crystal	space group	case	functional	remark	formation energy [eV]
ordered PbS0.5Se0.5	Pm	neutral Se-on-S antisite (Se_S) (site 1 of 3), vs. pure elements, 24 atoms/cell	GGA-PBEsol	-	0.0
LiMgCl2Br	P21/m	neutral vacant Mg site (Va_Mg), vs. pure elements, 30 atoms/cell	vdW-DF-cx	doubtful: it includes the strain energy of another functional's geometry	7.0
RuNi3Si4	R3	neutral Si vacancy (next to 5 Ni, 2 Ru and 6 Si), 32-atom cell, from the pure elements	GGA-PBEsol	-	0.9
ordered Si0.5Ge0.3Sn0.2	Imm2	neutral Ge-on-Sn antisite (Ge_Sn) (next to 2 Ge and 2 Si), vs. pure elements, 30 atoms/cell	r2SCAN-L	doubtful: it includes the strain energy of another functional's geometry	-0.3
sodium manganese silicate (Na2MnSiO4)	Pc	neutral vacant O site (Va_O) (site 2 of 4), vs. pure elements, 32 atoms/cell	HSE	doubtful: it includes the strain energy of another functional's geometry	5.6
Pd5Cu5B2	F-43m	neutral Pd vacancy (14-fold site), 24-atom cell, from the pure elements	GGA-PBEsol	-	2.2
ordered ZnS0.625Te0.375	Cm	neutral vacant Te site (Va_Te) (site 2 of 3), vs. pure elements, 32 atoms/cell	r2SCAN+D4+SOC	doubtful: it includes the strain energy of another functional's geometry	3.1
La4SnSbSe2	P2/m	neutral Sn-on-Se antisite (site 2 of 2), 32-atom cell, from the pure elements	SevenNet-l3i5 (machine-learned potential)	-	2.9
TaW2Mo3C3	Cm	neutral Mo vacancy (site 2 of 3), 27-atom cell, from the pure elements	OFR2	doubtful: it includes the strain energy of another functional's geometry	2.4
Y4AuAsSe2	P2/m	neutral Au vacancy, 32-atom cell, from the pure elements	r²SCAN	-	1.9
CaZnAsH	R-3m	neutral native Ca interstitial (Ca_i), vs. pure elements, 56 atoms/cell	WC	doubtful: it includes the strain energy of another functional's geometry	1.9
Si5C3	I-42m	neutral vacant C site (Va_C) (site 2 of 2), carbon-rich, 40 atoms/cell	HSE	doubtful: it includes the strain energy of another functional's geometry	-0.1